Compound	Space group	Functional	Free-carrier plasma frequency [eV]	v$_F$,rms [×10⁵ m/s]	λ × ρ$_0$ [×10⁻¹⁶ Ω m²]	ħω_p,min [eV]	Plasma frequency along the direction where it is highest [eV]	Resistivity scaling figure of merit ρλ for the best axis [×10⁻¹⁶ Ω m²]
Y$_2$NiPtAl$_4$	Amm2	r2SCAN meta-GGA	3.90	5.53	19.0	2.86	4.92	12.3
Rh2AuSn2	P4/mbm	r2SCAN meta-GGA	4.29	5.07	17.2	4.24	4.40	14.2
KAu$_4$Sn$_2$	I-4c2	r2SCAN meta-GGA	4.56	7.74	19.2	4.09	5.37	13.8
TiCoIr$_2$	P4/mmm	r2SCAN meta-GGA	4.62	3.89	10.1	4.49	4.88	8.99
Pd$_3$InO$_6$	Cmmm	r2SCAN meta-GGA	2.01	3.29	42.1	1.42	2.74	22.4
Ca4CuAu	C2/c	r2SCAN meta-GGA	3.05	3.95	22.6	2.89	3.34	18.7
ScNi$_3$Si$_2$	P6/mmm	r2SCAN meta-GGA	4.52	4.05	11.7	3.25	6.34	7.23
SrScMgPt$_2$	I-4m2	r2SCAN meta-GGA	3.77	5.57	20.5	3.31	4.56	14.7
Y5ZnTe4	I4/m	r2SCAN+rVV10	2.37	4.36	40.2	2.29	2.53	33.7
Sc$_6$GeAs$_3$P$_2$	C2/m	r2SCAN meta-GGA	2.86	5.53	35.4	2.54	3.25	26.5
Sr$_2$PtAl$_7$	P-4m2	r2SCAN meta-GGA	4.47	7.06	18.5	2.74	5.12	14.6
ordered Mg$_{0.75}$Zn$_{0.25}$Au	P4/mmm	r2SCAN meta-GGA	8.13	13.0	9.97	7.36	8.49	9.23
Cu$_5$Au$_5$In$_2$	C2/m	r2SCAN meta-GGA	7.08	10.3	10.4	6.82	7.38	9.81
CoPtIrO$_6$	P-31c	r2SCAN+U	0.68	1.30	146	0.54	0.75	126
YRh2Sb	P21/m	r2SCAN meta-GGA	3.96	5.09	17.2	2.49	5.59	9.36
Ca$_2$Pd$_3$AuGa$_4$	P-4m2	r2SCAN meta-GGA	5.20	6.40	12.3	4.21	5.63	10.3
Nb3VRu2	Cmmm	r2SCAN meta-GGA	4.40	5.26	14.3	3.89	4.74	12.0
Y$_2$MgRu	Pnma	r2SCAN meta-GGA	2.23	2.96	31.1	1.99	2.36	27.5
Cu$_6$AlSn	Pmm2	r2SCAN meta-GGA	7.79	10.3	8.64	7.38	8.34	7.92
HfTaRu$_2$	P4/mmm	r2SCAN meta-GGA	4.89	4.73	10.8	4.82	5.04	10.0
LaCu$_5$Si$_3$	Cmcm	r2SCAN meta-GGA	3.72	4.58	17.9	2.89	4.79	12.3
Ca$_5$Ni$_{15}$B$_4$	P6$_3$/mmc	r2SCAN meta-GGA	2.18	2.39	27.2	1.98	2.53	21.7
Sc$_4$ZnC$_2$Sb	P-6m2	r2SCAN meta-GGA	3.70	4.91	22.5	0.77	4.50	15.8
V$_5$WMn$_4$	P4/mmm	r2SCAN meta-GGA	3.27	3.42	19.1	0.91	3.96	13.2
Li$_4$FePtO$_6$	C2	r2SCAN+U	0.93	0.85	54.7	0.76	1.14	41.9
Sr$_2$Au$_5$Zn$_5$	Pmmm	r2SCAN meta-GGA	6.04	8.94	13.0	4.94	7.64	8.66
Sc3NiZn8	R3m	r2SCAN meta-GGA	3.23	3.52	17.8	3.05	3.32	17.1
Y$_2$Ta$_3$Si$_4$	P2$_1$/c	r2SCAN meta-GGA	2.53	3.18	26.3	2.25	2.73	22.7
RuRh2Al3	P4/mmm	r2SCAN meta-GGA	4.95	6.75	15.5	4.51	5.15	14.1
Y4CuS2	Cmcm	r2SCAN meta-GGA	2.10	2.94	35.6	1.60	2.82	22.0
CmTiO$_4$	P2/c	r2SCAN meta-GGA	1.15	1.42	56.6	0.96	1.30	45.9
Mg4Pt5Ga	P4/mmm	r2SCAN meta-GGA	5.94	8.38	13.9	5.84	5.98	13.2